Ra$_2$LaIrO$_6$ (Fm$\bar{3}$m) by r2SCAN → ε$_2$ at 3 eV excluding the intraband (Drude) term 1.4, ε$_2$ at 5 eV excluding the intraband (Drude) term 0.75
ScFeCoSi$_2$ (I$\bar{4}$m2) by r2SCAN → ε$_2$ at 3 eV excluding the intraband (Drude) term 14, ε$_2$ at 5 eV excluding the intraband (Drude) term 7.5